Task: estimate the rev-vdW-DF2 result for the band of the torsion of OH bonded to Si (mixed with the Si-O stretch of OH bonded to Hf and Si; bend of OH bonded to Hf; one mode per cell) at the reacting site after the step O-HfCl3* + H2O → O-HfCl2(OH)* + HCl (earlier: HfCl4 binds at O-H and loses Cl as HCl) on (101)-oriented alpha-cristobalite SiO2 with 4.9 Q3 Si-OH surface sites per nm² (cell area 1.6 nm²) (remark: not checked against measurements; the product may have lower forms).
Answer: infrared intensity I_⊥ (per cell, field perpendicular to the surface plane) 22 km/mol

Q: What does r²SCAN+rVV10 give for a Cl atom (bonded to Ti, and to Zn of the surface) of intact adsorbed TiCl4 on bare, unpassivated amorphous InGaZnO4 (θ = 0.86 nm⁻²) (remark: one small patch, and a learned potential made the glass)?
A: The length of the Cl–Ti bond is 2.47 Å, the r(Cl_ads–Zn_surf) is 2.27 Å and the z − z(top heavy atom of the adsorbate-free surface) is 0.6 Å.

Q: What does PBEsol give for the band of the antisymmetric Si-H stretch of SiH3 bonded to Si (2 modes per cell) at the reacting site before the step Si2H5* → SiH* + SiH4(g) (at two bonded surface atoms (Si-Si2H5 and Si-H)) on otherwise H-passivated (110) surface of Si (cell area 1.3 nm²)?
A: The bond length averaged over the stretching bonds is 1.499 Å.

Q: What does binary-encounter-Bethe (BEB) theory on Hartree-Fock orbitals with an ωB97M-V threshold give for gaseous GaH2(NEt2) (name: (diethylamido)dihydridogallium) (remark: not checked against measurements)?
A: The total electron impact ionisation cross-section at 70 eV is 16.6 Å², the total electron impact ionisation cross-section at 100 eV is 16.2 Å², the total electron impact ionisation cross-section at 200 eV is 13.0 Å², the total electron impact ionisation cross-section at 500 eV is 7.82 Å² and the total electron impact ionisation cross-section at 1000 eV is 4.83 Å².

Task: estimate the r²SCAN on HSE06 geometries result for O on N's site in Si2N2O (Cmc21) (charge 0, spin 1/2, about C1 symmetry, nucleus: N with 3 Si at 1.71 to 1.75 Å, 1.75 Å from the atom with the most spin, mean of 2 alike) (remark: this charge is never the stable one).
Answer: quadrupolar coupling constant C_Q for nitrogen-14 -2.06 MHz and atomic spin population (Voronoi partitioning) 0.060 electrons

Q: What does LAK on r²SCAN geometries give for an O atom (bonded to 3 Ga; 3.54 Å from the defect) at interstitial H (charge -1; as H on metal; nearest metals Ga at 1.5 Å, Ga at 2.9 Å, Ga at 2.9 Å, Ga at 3.0 Å and Ga at 3.3 Å) in amorphous Ga2O3 (remark: such values missed their lab check; a learned potential made the glass; usually not the lowest form at this charge)?
A: The ¹⁷O NMR quadrupolar coupling parameter C_Q is 5.61 MHz.

Q: What does transition-state theory on rev-vdW-DF2//r²SCAN+rVV10 give for the reaction HfCl4 → HfCl3* + Cl* at a full inhibitor layer of aniline (bound by aniline → aniline*; 1.8 per nm²) on clean (111) facet of Pt (A = 1.67 nm², P = 10 Pa) (remark: not checked against measurements; from a constrained structure, not a true saddle; the product can fall back, so it assumes a further step that takes 1 s; the top may be a constrained point on the way into the layer; with estimated vibrations)?
A: The log10 of the net turnover frequency in s⁻¹ at 150 °C, neglecting competing reactions is 4.1, the log10 of the net turnover frequency in s⁻¹ at 250 °C, neglecting competing reactions is 2.3 and the log10 of the net turnover frequency in s⁻¹ at 350 °C, neglecting competing reactions is 0.0.

Task: estimate the PBEsol (partly with r²SCAN force constants) + T-matrix and Boltzmann transport result for the Zn interstitial (Zn_i) in wurtzite AlN (P6_3mc, no. 186) (defect charge q = 0, n_def = 1 × 10^20 cm^-3, orientation-averaged) (remark: the same calculation in r2SCAN missed its lab check).
Answer: κ_lat(200 K) 140 W/(m·K), κ_lat(400 K) 84.3 W/(m·K) and κ_lat(600 K) 63.2 W/(m·K)